Computed values

## Ba2HfTiO6 (Fm-3m)
the study of doping limits (r2SCAN, against HSE06's band edges) results
p-type Fermi level limit above E_v: 0.86 eV
depth of the n-type pinning level below the bottom of the conduction band: -0.56 eV